Computed values

Cd3ZnSTe3 (R3m) by TM (remark: doubtful: it includes the strain energy of another functional's geometry) → E_f -0.4 eV/atom
Al4P3As (P-4m2) by PBEsol → E_f -0.5 eV/atom
barium magnesium zinc selenide Ba6MgZnSe8 (R32) by r²SCAN+rVV10 → E_f -2.0 eV/atom
palladium silver gold antimonide Pd6AgAu3Sb2 (Cm) by WC → E_f -0.2 eV/atom
K2MnCl4Br2 (I4/mmm) by HSE06 → E_f -1.4 eV/atom
LiZnAs (R-3m) by HSE06 (remark: doubtful: it includes the strain energy of another functional's geometry) → E_f -0.5 eV/atom
strontium ruthenium phosphide SrRuP (P4/nmm) by SevenNet-0 (machine-learned potential) → E_f -0.9 eV/atom
Y2In2AlN5 (R-3m) by HSE06 → E_f -0.8 eV/atom
beryllium selenide (P42/mnm) by PET-MAD-S 1.6 (machine-learned potential) → E_f -0.9 eV/atom
cesium silver rhodium chloride Cs2AgRhCl6 (Fm-3m) by PET-MAD-S 1.6 (machine-learned potential) → E_f -1.4 eV/atom
magnesium yttrium oxide MgY2O4 (Imma) by vdW-DF-cx (remark: doubtful: it includes the strain energy of another functional's geometry) → E_f -3.4 eV/atom
Pd-In-Hf-Ga compound Pd6In3Hf2Ga (Cmmm) by LDA (remark: doubtful: it includes the strain energy of another functional's geometry) → E_f -0.6 eV/atom
yttrium scandium fluoride YScF6 (Fm-3m) by LDA → E_f -4.2 eV/atom
Ga4SeS5 (Cm) by rVV10 → E_f -0.7 eV/atom
BaSr2MgSi2O8 (P-3m1) by LDA → E_f -3.5 eV/atom
ZnIn3SbTe4 (P1) by r²SCAN+D3(BJ) → E_f -0.4 eV/atom